Formula, Symmetry, Theory, Result
Np₃Se₄, "I4̄3d, No. 220", r²SCAN, Np-site μ_spin magnitude (incl. SOC) 3.76 μ_B; total spin moment M_spin with spin–orbit coupling (SOC) 12.61 μB per formula unit
SSr₂Te, "R3̄m, No. 166", r2SCAN+rVV10, basal-plane hole effective mass 0.61 m_e; hole effective mass along [001] 1.3 m_e
Cl₆Na₂Pd, "P2₁/c, No. 14", r²SCAN, formation energy relative to the convex hull 0.0 meV atom⁻¹; E_coh per atom 2.82 eV atom⁻¹; volumetric mass density 2.91 g/cc
Mg6Sn2Si, Immm, r²SCAN, m_h* (∥ a) 0.15 m_e; hole eff. mass (b direction) 0.35 m_e; hole effective mass along [001] 1.4 m_e